Calculated properties

Calculations on the Si-terminated HfSi(210) slab with CH3Br adsorbed (bulk axes b < c < a) with rev-vdW-DF2 (remark: this method missed its lab check) yield an adsorption energy (negative if bound) of -0.87 eV and a formation energy (against CH4(g), HBr(g) and H2(g)) of -0.11 eV.
With r2SCAN+rVV10//rev-vdW-DF2, we obtain for N2 adsorbed on the (0001) face of ruthenium with an existing adlayer of 2.5 acac/nm² (1.59 nm² cell, acac: acetylacetonate) (remark: the same calculation in rev-vdW-DF2 missed its lab check on clean surfaces) an adsorption energy (negative if bound) of -0.80 eV.
Calculations on AlCl3 adsorbed on Al-terminated RuAl(100) precovered with 2.5 (EtCp) per nm² (1.61 nm² cell) with r2SCAN+rVV10//rev-vdW-DF2 (remark: the same calculation in rev-vdW-DF2 missed its lab check on clean surfaces; the search may have missed a lower arrangement of the layer) yield an adsorption energy (negative if bound) of -2.01 eV.
With ωB97M-V//r2SCAN+rVV10, we obtain for InMe3 adsorbed on bare Ge(111), with adatoms and rest atoms (2×2) (associative (non-dissociative) adsorption at 0.60 nm⁻²) (remark: the same calculation in r2SCAN+rVV10 missed its lab check; at best metastable, as a reacted form is lower in r2SCAN+rVV10) an adsorption energy (negative if bound) of -0.94 eV.
Calculations on GaEt3 adsorbed on fluorinated monoclinic ZrO2(-111), with 18.0 F per nm² (associative (non-dissociative) adsorption at 0.75 nm⁻²) with ωB97M-V//r2SCAN+rVV10 (remark: not checked against measurements; the surface is metastable, as it has a lower form) yield an adsorption energy (negative if bound) of -0.80 eV.
Calculations on SiF3N(CH3)2 adsorbed on the NiSi (010) facet terminated by nickel and silicon (b axis shortest, c axis longest) with optB88-vdW//rev-vdW-DF2 (remark: the same calculation in rev-vdW-DF2 missed its lab check) yield an adsorption energy (negative if bound) of -0.62 eV and a formation energy (against CH4(g), NH3(g), SiH4(g), HF(g) and H2(g)) of -3.40 eV.
With rev-vdW-DF2, we obtain for SiHCl3 adsorbed on Si-terminated CoSi2(111) precovered with 0.7 iPr-dad per nm² (1.49 nm² cell, iPr-dad: 1,4-diisopropyl-1,4-diazabutadiene) (remark: this method missed its lab check on clean surfaces) an adsorption energy (negative if bound) of -0.51 eV.
Calculations on H2 on C6H6/Mo(321) at a precoverage of 1.8 C6H6/nm² (supercell area of 1.67 nm²) with rev-vdW-DF2 (remark: this method missed its lab check on clean surfaces; it may split as it lands) yield an adsorption energy (negative if bound) of -0.32 eV.